We ran r2SCAN+U on ZnCoO(PO$_{4}$) [#2] and found that its second-order elastic constant C$_{45}$ is 5.0 GPa, its second-order elastic constant C$_{46}$ is 6.8 GPa and its second-order elastic constant C$_{56}$ is 10.5 GPa. We ran r2SCAN meta-GGA on Lu$_{2}$TlC [#194] and found that its hyperbolic bandwidth is 0.36 eV and its average interband ε₂ between 800 and 2500 nm is 18. When iron dititanate (FeTi$_{2}$O$_{5}$) [#63] is calculated with r2SCAN+U, the B/G is 2.80, the speed of sound (longitudinal) is 8.12 km/s, the sound velocity v$_{T}$ (shear mode) is 3.99 km/s, the average acoustic velocity is 4.48 km/s, the T$_{Debye}$ is 589 K and the minimum phonon thermal conductivity is 1.7 W m-1 K-1. We ran r2SCAN meta-GGA on EuMnSbF [#129] and found that its occupation n_5s per Sb atom is 1.6, its occupied Sb 5s band center relative to the valence band maximum is -9.98 eV, its occupation n_5p per Sb atom is 4.1, its occupied Sb 5p band center relative to the valence band maximum is -2.98 eV, its occupation n_2p per F atom is 5.5 and its occupied F 2p band center relative to the valence band maximum is -7.17 eV. When Sc$_{2}$HfCo [#62] is calculated with r2SCAN meta-GGA, the density of states at the Fermi level is 0.97 per eV per atom. We ran r2SCAN meta-GGA on Mg$_{2}$Pd$_{5}$Al [#55] and found that its Bader volume averaged over Mg sites is 5.2 Å^3, its Bader volume averaged over Pd sites is 20.4 Å^3 and its Bader volume averaged over Al sites is 6.7 Å^3. We ran r2SCAN shifted to the HSE06 gap on Ag$_{5}$AuF$_{6}$ [#12] and found that its n(589 nm) at 33° from the a axis is 2.18, its index of refraction at 589 nm for light polarized 27° from the c-axis is 2.30 and its real part of the refractive index for E ∥ b at 589 nm is 2.37. When Sr$_{3}$Ni$_{3}$Si$_{7}$ [#38] is calculated with r2SCAN meta-GGA, the shortest Ni–Si bond length is 2.30 Å and the shortest Sr–Si bond length is 3.11 Å. When MgCu$_{2}$As$_{2}$ [#139] is calculated with r2SCAN meta-GGA, the hyperbolic bandwidth is 0.00 eV and the average interband ε₂ between 800 and 2500 nm is 37. When CaRhGa$_{4}$ [#51] is calculated with r2SCAN meta-GGA, the reflectivity for light of wavelength 450 nm is 63 %, the reflectivity for light of wavelength 550 nm is 61 %, the reflectivity for light of wavelength 633 nm is 60 % and the reflectivity for light of wavelength 650 nm is 60 %. We ran r2SCAN meta-GGA on LiCm(CO$_{3}$)$_{2}$ [#15] and found that its heat of formation is -2.26 eV atom⁻¹. When C$_{14}$H$_{14}$CoN$_{2}$O$_{8}$ [#2] is calculated with r2SCAN+rVV10, the second-order elastic constant C$_{11}$ is 44.3 GPa, the second-order elastic constant C$_{12}$ is 17.8 GPa, the second-order elastic constant C$_{13}$ is 28.6 GPa, the second-order elastic constant C$_{22}$ is 25.4 GPa, the second-order elastic constant C$_{23}$ is 24.2 GPa and the second-order elastic constant C$_{33}$ is 163 GPa. We ran r2SCAN meta-GGA on Na$_{10}$YbSn$_{12}$ [#217] and found that its zz component of the Yb electric-field-gradient tensor in its principal axis system is 0.00 ×10²¹ V/m², its zz component of the Sn electric-field-gradient tensor in its principal axis system is -8.87 ×10²¹ V/m² and its η$_{Q}$(Sn) is 0.67. We ran r2SCAN meta-GGA on CuGa [#62] and found that its L* value is 87, its a* (CIELAB colour) is 0.00, its CIELAB yellow-blue coordinate b* is -3 and its C*$_{ab}$ is 3. We ran r2SCAN+U on PbFeCr$_{2}$F$_{8}$ [#2] and found that its cell volume per atom is 14.0 Å^3/atom. We ran r2SCAN+rVV10 on Rb$_{2}$Tl$_{2}$S$_{3}$ [#12] and found that its electron density-of-states effective mass is 1.0 mₑ, its conduction-band effective DOS at 300 K is 2.6e+19 per cm³, its energy separation between the two lowest conduction bands is 1.22 eV, its m$_{h}$* is 1.2 mₑ, its m$_{h}$* (DOS) is 3.7 mₑ and its effective density of states at the valence band edge at 300 K is 1.8e+20 per cm³. We ran r2SCAN+U on V$_{5}$O$_{4}$(BO$_{3}$)$_{2}$ [#18] and found that its occupation n_3d per V atom is 3.2, its occupied V 3d band center relative to the valence band maximum is -2.62 eV, its occupation n_2p per B atom is 1.0, its occupied B 2p band center relative to the valence band maximum is -7.91 eV, its occupation n_2p per O atom is 5.0 and its occupied O 2p band center relative to the valence band maximum is -5.56 eV. When CuCr$_{2}$PuO$_{8}$ [#65] is calculated with r2SCAN+U, the magnetic moment on the copper atom is -0.85 μB, the magnetic moment on the chromium atom is 1.97 μB and the magnetic moment on the plutonium atom is 2.38 μB. When C$_{12}$H$_{8}$MnN$_{10}$ [#2] is calculated with r2SCAN+rVV10, the second-order elastic constant C$_{11}$ is 23.9 GPa, the second-order elastic constant C$_{12}$ is 11.1 GPa, the second-order elastic constant C$_{13}$ is 10.6 GPa, the second-order elastic constant C$_{22}$ is 31.0 GPa, the second-order elastic constant C$_{23}$ is 9.9 GPa and the second-order elastic constant C$_{33}$ is 20.1 GPa. We ran HSE06 hybrid DFT on CrNb$_{2}$Te$_{4}$ [#12] and found that its computed bandgap energy is 0.00 eV. We ran r2SCAN meta-GGA on Ti$_{4}$Nb$_{3}$Bi [#123] and found that its bare intraband plasma frequency ħω_p is 2.59 eV, its minimum Drude plasma frequency over polarization directions is 2.48 eV, its lowest plasmon frequency is 18.59 eV, its −ε′/ε″ (633 nm) is 0.06, its solar absorptivity of the opaque material is 40 % and its daylight transmittance of a 10 nm film is 21 %. We ran r2SCAN meta-GGA on Sr$_{3}$LaPd$_{8}$ [#160] and found that its cell volume per atom is 20.2 Å^3/atom. When NaLaI4 [P2/m] is calculated with r2SCAN+rVV10, the m$_{h}$* (DOS) is 1.6 mₑ, the effective density of states at the valence band edge at 300 K is 5.2e+19 per cm³ and the E(VB) − E(VB−1) is 0.10 eV. When Ca$_{2}$Rh$_{3}$PdSn$_{4}$ [#115] is calculated with r2SCAN meta-GGA, the density of states at the Fermi energy including spin-orbit interaction is 0.67 per eV per atom.